Simulation summary

hexagonal Al3Nb2Zr3 (P63/mcm) was studied in PET-OMAD-S (machine-learned potential), where its formation energy equals -0.35 eV per atom. Experimentally, BN (hexagonal (graphite-like), P63/mmc) has a formation enthalpy of -254 kJ/mol. Within PET-OMat-S (machine-learned potential), BN (Fmm2) (remark: doubtful: it includes the strain energy of another functional's geometry) is found to have a formation energy of -1.32 eV per atom.